* amorphous HfO2 with 6.7 F per nm², surface Hf atom (bonded to 5 F and 2 O; 1.7 Å below the adsorbate-free surface's top heavy atom) beside reacted XeF2 (split into Xe (with no bond to the surface) and 2 × F (on Hf)), coverage 0.84 per nm²: HSE06 ΔSCF on r2SCAN+rVV10 geometries (remark: its lab check passed, but had no case like this; one small patch, and a learned potential made the glass; the surface is metastable, as it has a lower form; its calibration, in a metal, may not carry over; other products may be lower; less sure for a transition metal in a compound) binding energy Eb of the hafnium 4f7/2 level with respect to the vacuum level of the surface without adsorbates (calibrated to one measured line) 24.12 eV
* amorphous Al2O3 with 7.2 OH groups/nm², Hf atom (bonded to 4 O, and to 2 O of the surface) of intact adsorbed Hf(OtBu)4, adsorbed at an areal density of 0.45/nm²: r2SCAN ΔSCF on r2SCAN+rVV10 geometries (remark: its lab check passed, but had no case like this; one small patch, and a learned potential made the glass; the surface is metastable, as it has a lower form; partly dissociated, with a bond stretched by over 18%; its calibration, in a metal, may not carry over; a bond of the surface opens; less sure for a transition metal in a compound) binding energy Eb of the hafnium 4f7/2 level with respect to the vacuum level of the surface without adsorbates (calibrated to one measured line) 21.54 eV
* (111) surface of TiN with a full oxygen overlayer where the next nitrogen layer would lie and hydrogen on every third oxygen atom, Hf atom (in C12H35HfN4; bonded to 4 N, and to O of the surface) of reacted Hf(NEtMe)4 (turned into C12H35HfN4 (with H3 from the slab, on O)), adsorbed at an areal density of 0.62/nm²: r2SCAN ΔSCF on r2SCAN+rVV10 geometries (remark: its lab check passed, but had no case like this; an idealized termination; its calibration, in a metal, may not carry over; other products may be lower; less sure for a transition metal in a compound) BE(Hf 4f7/2) relative to the Fermi edge with single-line experimental calibration 17.13 eV
* bare (101) surface of anatase TiO2, Hf atom (bonded to 4 Cl, and to 3 O of the surface) of intact adsorbed HfCl4, adsorbed at an areal density of 0.86/nm²: r2SCAN ΔSCF on r2SCAN+rVV10 geometries (remark: its lab check passed, but had no case like this; its calibration, in a metal, may not carry over; less sure for a transition metal in a compound) binding energy Eb of the hafnium 4f7/2 level with respect to the vacuum level of the surface without adsorbates (calibrated to one measured line) 22.44 eV
* hydroxylated (111)-oriented MgO slab with 13.1 bridged OH groups per nm², Hf atom (bonded to 4 N, and to O of the surface) of intact adsorbed Hf(NMe2)4, adsorbed at an areal density of 1.09/nm²: HSE06 ΔSCF on r2SCAN+rVV10 geometries (remark: its lab check passed, but had no case like this; its calibration, in a metal, may not carry over; less sure for a transition metal in a compound) binding energy Eb of the hafnium 4f7/2 level with respect to the vacuum level of the surface without adsorbates (calibrated to one measured line) 18.75 eV
* bare (10-10) facet of hexagonal wurtzite ZnO, Hf atom (bonded to 4 Cl, and to 2 O of the surface) of intact adsorbed HfCl4, adsorbed at an areal density of 0.75/nm²: r2SCAN ΔSCF on r2SCAN+rVV10 geometries (remark: its lab check passed, but had no case like this; its calibration, in a metal, may not carry over; less sure, as electrons probably drifted into a level that the hole pulls down; less sure for a transition metal in a compound) binding energy Eb of the hafnium 4f7/2 level with respect to the vacuum level of the surface without adsorbates (calibrated to one measured line) 22.70 eV